r²SCAN gives a S atom occupying a P lattice site (SP) (site 2 of 4) in rhombohedral Al4As3Ga3P4 (space group R3m) (1-in-12 replacement) a ΔE_sub of 0.59 eV.
LDA predicts that Ru substituting for Ti in 1T-TiS2 (space group P-3m1) (1 in 9) (remark: doubtful: it includes the strain energy of another functional's geometry) has a ΔE_sub of 3.35 eV.